DFT results

Formula	Symmetry	Functional	Result
Sr4BiSbO	I4mm	r2SCAN meta-GGA	ε∞ 7.58; wavenumber of the lowest optical phonon at the Γ point 60 cm⁻¹; max. Gamma-point phonon frequency (incl. LO/TO splitting) 323 cm⁻¹; average polar-mode frequency ⟨ω⟩ 100 cm⁻¹
KAl(SO4)2	R-3	r2SCAN meta-GGA	ε∞ 2.38; minimum optical vibrational frequency 91 cm⁻¹; max. Gamma-point phonon frequency (incl. LO/TO splitting) 1301 cm⁻¹; reciprocal effective permittivity for polarons (1/ε∞ − 1/ε0) 0.259
NaBP2O7	P2/c	r2SCAN meta-GGA	ε∞ 2.14
K2(BF4)F	P2_1/c	r2SCAN meta-GGA	ε∞ 1.89